Formula & Space group & Case & Functional & Remark & Result & experiment \\
\hline
gaseous Mo(PF3)5⁺ & - & doublet, cation of: pentakis(trifluorophosphine)molybdenum & ωB97X-D3(BJ) & - & Hirshfeld charge on Mo 0.14 e; least positive Hirshfeld charge on one trifluorophosphine ligand 0.14 e; most positive Hirshfeld charge on one trifluorophosphine ligand 0.20 e; Hirshfeld spin population ρ_spin(Mo) 0.75; lowest Hirshfeld spin population on one trifluorophosphine ligand 0.02; highest Hirshfeld spin population on one trifluorophosphine ligand 0.10 & - \\
the product complex of the gas-phase abstraction RhCl3 + SiCl3 → RhCl2 + SiCl4 & - & doublet & ωB97X-D3(BJ) & - & Rh···Cl separation in the additional bonding contact between the reactants 2.52 angstrom; Mayer bond order for the additional inter-reactant Rh-Cl bond 0.33; Rh···Si separation in the additional bonding contact between the reactants 2.61 angstrom; Mayer bond order for the additional inter-reactant Rh-Si bond 0.30; Hirshfeld partial charge summed over the first reactant's atoms -0.26 e; spin density summed over the first reactant's atoms 0.97 & - \\
amorphous In-Ga-Zn-O (In:Ga:Zn = 2:2:1) & - & O atom (bonded to 1 In, 1 Ga and 1 Zn at 1.81 to 2.20 Å), pristine, quenched model 3 & r²SCAN with semicore states & such values missed their lab check; a learned potential made the glass & ¹⁷O NMR quadrupolar coupling parameter C_Q 5.47 MHz & - \\
low-density amorphous InGaZnO4 (5.53 g/cm³) & - & O atom (neighbours Zn at 1.88 Å (which has 3 O), Ga at 1.89 Å (4 O), Zn at 2.07 Å (4 O), Zn at 2.09 Å (4 O); 2.21 Å from the defect) at an O vacancy (charge +2; the missing O was bonded to 2 Ga and 3 Zn; nearest metals Zn at 2.1 Å, Ga at 2.2 Å, Zn at 2.4 Å, Zn at 2.4 Å and Ga at 2.8 Å) & r²SCAN & such values missed their lab check; a learned potential made the glass; includes a lasting rearrangement of the glass & ¹⁷O NMR quadrupolar coupling parameter C_Q 1.84 MHz; electric field gradient asymmetry parameter 0.79 & - \\
α-phase Al2O3(0001) surface after hydroxylation, with an areal density of bridging OH of 15.3 nm⁻² & - & reaction O-H* + SiCl4 → O-SiCl3* + HCl (first ligand exchange), surface cell area 1.37 nm² & transition-state theory on rev-vdW-DF2//r²SCAN+rVV10 & r2SCAN+rVV10 missed its lab check on barriers & base-10 logarithm of the rate constant (s⁻¹) at 300 °C, with the adsorbed state as the initial state 5.4; base-10 logarithm of the rate constant (s⁻¹) at 400 °C, with the adsorbed state as the initial state 6.4 & - \\
isolated Li atom dissolved in sp²-bonded a-BN & - & defect charge +1, ensemble average over cells & r²SCAN & not checked against measurements; the glass is a bond-switching model & overall barrier to travel 10 Å from the most stable position 1.42 eV & - \\
GaAs (F-43m) with Si on 1.56% of the As sites (3.4×10²⁰ cm⁻³) & - & periodic array of neutral dopants, at the undoped r2SCAN lattice, no spin-orbit coupling & TASK on r²SCAN geometries & the same calculation in HSE06 missed its lab check & ΔEBM (pristine host, rigid-band model, equal hole density) 0.284 eV; optical m* (undoped host, RBA, same hole density p) 0.385 mₑ; ħω_p (unscreened, undoped host in the RBA, equal hole density) 1.11 eV & - \\
gaseous NiOF & - & name: fluorooxonickel & CCSD(T)//ωB97X-D3(BJ) & not checked against measurements; a ground state's spin is unsure & adiabatic IP 11.94 eV & - \\
Si & - & N_i defect, charge 0, spin 1/2, about Cs symmetry, nucleus: Si with 4 Si at 2.36 to 2.45 Å, 5.66 Å from the atom with the most spin & PBEsol on HSE06 geometries & - & spin-up minus spin-down electron count in the atom's Voronoi cell 0.053 electrons & - \\
amorphous In-Ga-Zn oxide (In:Ga:Zn = 1:2:1) & - & O atom (bonded to 2 In and 1 Ga at 1.84 to 2.13 Å), defect-free, quenched sample 3 & LAK on r²SCAN geometries & such values missed their lab check; a learned potential made the glass; the sign means little, as η is near 1 & ¹⁷O NMR quadrupolar coupling parameter C_Q 4.38 MHz & - \\
bare Pt(111) surface & - & C atom (in C8H10O2Ru; bonded to 2 H, C and Ru; one of 2 alike) of the adsorbed product of the step Ru(dmbd)(CO)3 → Ru(dmbd)(CO)2* + CO* (dmbd = 2,3-dimethylbutadiene), adsorption density 0.94 nm⁻² & PBEsol ΔSCF on r²SCAN+rVV10 geometries & its lab check passed, but had no case like this; the program warned about the relaxation's electronic state; the product may have lower forms & C 1s binding energy (referenced to the Fermi level, calibrated to one measured line) 283.41 eV & - \\
cubic AlP & No. 216 & slip by 1/2[110] on the (001) plane, interlayer distance across the slip plane: 1.37 Å & PBEsol on r²SCAN geometries & not checked against measurements & unstable stacking-fault energy, relaxed only along the normal 2346 mJ/m² & - \\
gaseous MgCp(SH) & - & name: (cyclopentadienyl)(sulfanyl)magnesium & binary-encounter-Bethe (BEB) theory on Hartree-Fock orbitals with an ωB97M-V threshold & not checked against measurements & total ionization cross section at an incident electron energy of 10 eV 0.439 Å²; total ionization cross section at an incident electron energy of 12 eV 1.87 Å²; total ionization cross section at an incident electron energy of 15 eV 3.97 Å²; total ionization cross section at an incident electron energy of 20 eV 7.79 Å²; total ionization cross section at an incident electron energy of 30 eV 12.9 Å²; total ionization cross section at an incident electron energy of 50 eV 16.8 Å² & - \\
(Sr, Zr)-codoped w-AlN with Sr on 25% and Zr on 25% of cation sites & - & stress-free, Al24Sr12Zr12N48 SQS supercell, one configuration & HSE06 & the same calculation in r2SCAN+rVV10 missed its lab check & k_t² 15.0 % & - \\
(775)-oriented cubic Rh surface & No. 225 & stepped surface with (111) terraces, unreconstructed & LDA on rescaled PBEsol geometries & not checked against measurements & workfunction 5.36 eV & Rh (Fm-3m): work function = 4.6 eV (photoelectric) \\
Ru monomer on Cu(111) with a quarter of the first-layer atoms replaced by In & - & - & r²SCAN+rVV10 & functionals disagree on its spin; the added element's arrangement is assumed & adatom–surface-atom exchange energy -0.841 eV & - \\
gas-phase dissociative electron attachment e⁻ + Hf(OMe)3 → Hf(OMe)2 + OCH3⁻ & - & - & B2GP-PLYP-D3(BJ)//ωB97X-D3(BJ) & not checked against measurements & thermodynamic threshold (T = 0 K) 3.38 eV & - \\
an interstitial O2 molecule in amorphous In-Ga-Zn oxide (In:Ga:Zn = 3:1:2) & - & at a site beside a void where it rests at charge 0 as a triplet O2 molecule, with O bonded to In at 2.64 Å, and O bonded to In at 2.53 Å, In at 2.59 Å & r²SCAN & a learned potential made the glass; not checked against measurements, and a related check on crystals missed; one site in one model & effective correlation energy U -0.21 eV & - \\
α-Ga2O3 & R-3c & Hf on Ga's site, with the pure elements as reservoirs & HSE06 & a hybrid suits this metal reservoir poorly; not checked against measurements & defect formation energy at mid-gap -4.78 eV; favored charge state for the Fermi level at the gap center 1 e; E_f(q = +1, EF = E_VBM) -7.10 eV & - \\
isolated system of one neutral gallium atom and one neutral technetium atom & - & energies in the center-of-mass system, collision at zero impact parameter, lowest state found & scalar-relativistic CCSD(T) & not checked against measurements & minimum approach distance at an energy of 1000 eV 0.614 angstrom; minimum approach distance at an energy of 3000 eV 0.4403 angstrom & - \\
Si dangling bond with two Si back bonds and one O back bond near the Si(001)/Al2O3 interface after Cl addition & - & 0.6 Å deep in Si, interface 2, bottom Si(001)/Al2O3 interface & r²SCAN & one site in one model; the site was built around H, so may be tight; a lower structure may be missing; not checked against measurements & chlorine binding energy (positive when bound, relative to the free atom) for a charge-conserving reaction at q = 0 4.25 eV; energy required to remove Cl as a free atom with EF at the top of the Si valence band 4.25 eV; Eb vs. free Cl atom (EF at Si midgap, positive if bound) 4.15 eV; Cl binding energy with respect to the isolated atom, Fermi energy at the conduction-band edge of Si (positive if binding is favourable) 3.77 eV & - \\
the gas-phase dissociation AsF2Cl⁻ → AsFCl + F⁻ & - & - & ωB97M-V//ωB97X-D3(BJ) & not checked against measurements & D(0 K) 2.64 eV & - \\
amorphous InGa3Zn2O8 with an amorphous Al2O3 overlayer & - & Zn atom (bonded to 4 O at 1.87 to 2.26 Å; 2.3 Å from the defect's centre; 0.8 Å into the amorphous InGa3Zn2O8 from the interface) at a Ga vacancy with added 2 H (charge -1; 2.4 Å into the amorphous InGa3Zn2O8 from the interface) in a stack & PBEsol ΔSCF on HSE06 geometries & atoms' shifts narrowly missed their lab check; one small model of the interface; includes a wider rearrangement of the stack & ΔEB(Zn 2p) relative to the same atom in the defect-free system -0.45 eV; ΔEB^initial(Zn 2p) vs. the same atom without the defect -0.54 eV; final-state relaxation contribution to the Zn 2p BE shift vs. the same atom with no defect 0.09 eV & - \\
fluorine substituting for oxygen in amorphous indium gallium oxide with In:Ga = 2:1 & - & - & r²SCAN & a learned potential made the glass; not checked against measurements; some of its traps are shallow in r2SCAN, and may ionise in a larger cell & standard deviation of the ε(+1/-1) transition level across defect sites 0.34 eV & - \\